Computed values

* distorted cubic TaN(100), bare, with adsorbed Si₂H₆, coverage 0.65 per nm², intact: vdW-DF2 (remark: distant slab atoms move, so it may depend on the cell's size; the thin slab distorts; the surface is metastable, as it has a lower form; at best metastable, as a reacted form is lower in r2SCAN+rVV10) shortest adsorbate–surface H–Ta distance 1.94 Å